DFT results

Calculations on the (010) surface of Mn2Rh3Ge (Cmmm) (6.4 Å film) with DFT-HSE06 yield a density of states within about 0.2 eV of the Fermi level of 0.322 states/eV per atom, a spin polarisation near the Fermi level of 14.98 % and a largest spin moment on one atom of 4.405 μB.
Calculations on a (11-20)-oriented hexagonal Zr2TiN surface (P63/mmc) (7.9 Å film) with r²SCAN+D3(BJ) yield a density of states within about 0.2 eV of the Fermi level of 0.854 states/eV per atom.
With WC, we obtain for a (010)-oriented orthorhombic NbW surface (Cmmm) (4.5 Å film) a density of states within about 0.2 eV of the Fermi level of 1.231 states/eV per atom.
With DFT-HSE06, we obtain for a (10-10)-oriented hexagonal Zr2MoB6 surface (P6/mmm) (9.3 Å film) a density of states within about 0.2 eV of the Fermi level of 0.165 states/eV per atom.
With DFT-PBEsol, we obtain for a (010)-oriented orthorhombic NbMo4 surface (Fmmm) (4.5 Å film) a density of states within about 0.2 eV of the Fermi level of 0.930 states/eV per atom.
Calculations on a (0001)-oriented trigonal IrCu2 surface (P-3m1) (6.3 Å film) with DFT-PBEsol yield a density of states within about 0.2 eV of the Fermi level of 0.946 states/eV per atom.
Calculations on a (11-20)-oriented trigonal CdBiSb surface (P3m1) (6.4 Å film) with DFT (LDA) yield a density of states within about 0.2 eV of the Fermi level of 0.231 states/eV per atom.
Calculations on the (10-10) surface of CaCu2Ge (P63/mmc) (10.7 Å film) with DFT-PBEsol (remark: doubtful) yield a density of states within about 0.2 eV of the Fermi level of 0.481 states/eV per atom.